With LDA, we obtain for Nb$_2$W$_2$Mo(100) (C2/m, no. 12) (6.5 Å thick) an E$_{vac}$ − E$_F$ of 3.8 eV. With GGA-PBEsol, we obtain for CuGa$_2$SiN$_4$(11$\bar{2}$0) (P$\bar{6}$m2, no. 187) (4.8 Å thick) an E$_{vac}$ − E$_F$ of 5.3 eV. Calculations on a free-standing 2D crystal of TaWSe$_4$ (C2/m, no. 12) (2-layer-thick film) with PBE+D3(BJ) yield an E$_{vac}$ − E$_F$ of 5.3 eV. With GGA-PBEsol, we obtain for Ti$_2$BC(100) (P2$_1$/m, no. 11) (4.4 Å thick) an E$_{vac}$ − E$_F$ of 3.3 eV. Calculations on a (001) film of NiAs2 (about 9 Å thick, with Co for the outermost Ni) with GGA-PBEsol yield an E$_{vac}$ − E$_F$ of 4.8 eV. Calculations on the (100) surface of Ni2GeSi (P21) (9.3 Å film) with r2SCAN+rVV10 yield an E$_{vac}$ − E$_F$ of 4.7 eV. Calculations on a sheet of Pt3Se4Te2 (P3m1) (2 layers) with LDA (remark: doubtful) yield an E$_{vac}$ − E$_F$ of 5.0 eV. Calculations on a free-standing 2D crystal of TaRhTe$_4$ with r2SCAN+rVV10 yield an E$_{vac}$ − E$_F$ of 4.6 eV. With r2SCAN+rVV10, we obtain for the (100) surface of IrPtSi2 (Pmn21) (3.5 Å film) an E$_{vac}$ − E$_F$ of 4.8 eV. Calculations on B2 AlPt(110) (Pm$\bar{3}$m, no. 221) (13.0 Å thick) with GGA-PBE yield an E$_{vac}$ − E$_F$ of 4.7 eV. With GGA-PBEsol, we obtain for a thin (0001)-oriented layer of Ir$_2$Ni (~13 Å thick ({111} of the parent cubic lattice)) an E$_{vac}$ − E$_F$ of 5.8 eV. With r2SCAN+D4, we obtain for the (11-20) surface of SrAlSi (P-6m2) (10.6 Å film) an E$_{vac}$ − E$_F$ of 3.7 eV. Calculations on TiCrH(010) (Amm2, no. 38) (4.8 Å thick) with PW91 (remark: doubtful) yield an E$_{vac}$ − E$_F$ of 3.5 eV. Calculations on a sheet of HfTiSe4 with GGA-PBEsol yield an E$_{vac}$ − E$_F$ of 5.3 eV. With rev-vdW-DF2, we obtain for C49 titanium disilicide(110) (10.3 Å thick) an E$_{vac}$ − E$_F$ of 3.7 eV. Experimentally, TiSi2 (Fddd) has a work function of 3.95 eV. Calculations on a thin (010)-oriented layer of TiAl$_2$ (thickness ~12 Å, Co replacing the outermost Al atoms) with LDA yield an E$_{vac}$ − E$_F$ of 4.1 eV.